DFT results

## Pt2AgZn (P4/mmm), pressure: 6 GPa
DFT (r2SCAN) results
remark: doubtful
mean carrier speed at the Fermi energy: 10.20 10⁵ m/s

## stannite Cu2HgGeS4 (I-42m)
hybrid DFT (HSE06) results
calculated E_g: 1.19 eV
measured: Cu2HgGeS4 (high-temperature orthorhombic, Pmn21): band gap 1.6 eV

## TaPt (Pmma)
DFT (PBEsol) results
volume per atom: 15.9 A^3/atom

## LaYS2 (P4/mmm)
SOGGA11 results
remark: without LO-TO splitting
highest phonon wavenumber at q = 0 (without LO–TO splitting): 294 cm^-1

## YCuOSe (P4/nmm), pressure: 5 GPa
AM05 results
lowest Γ-point phonon frequency excluding acoustic modes (imaginary reported as negative): 74.83 cm^-1

## In3AlP3Sb (R3m), sheared by +3.38% between the [0001] and [11-20] axes
DFT (r2SCAN) results
strain energy: 2.680 meV/atom
tangential stress: 0.958 GPa

## Pt2CuAl3 (P-3m1)
hybrid DFT (HSE06) results
bulk elastic modulus: 173 GPa

## Ba2SrSb2 (P-3m1)
vdW-DF-cx results
calculated E_g: 0.68 eV

## Mg3TiIr4 (P4/mmm)
PBEsol+SOC results
remark: doubtful: it includes the strain energy of another functional's geometry
formation enthalpy: -0.49 eV per atom

## KLaSe2 (P-3m1)
DFT (r2SCAN) results
volume per atom: 33.0 A^3/atom

## 4H-germanium (P63/mmc), (11-20) in-plane biaxial strain of +3.6%
GFN1-xTB (tight binding) results
remark: without LO-TO splitting
highest phonon wavenumber at q = 0 (without LO–TO splitting): 222 cm^-1
measured: unstrained Ge (diamond type, Fd-3m): highest zone-centre phonon 301 cm⁻¹ (Raman scattering)

## Ba2LaNbO6 (C2/m), -1% uniaxial strain along [100]
LC-ωPBE results
calculated E_g: 10.09 eV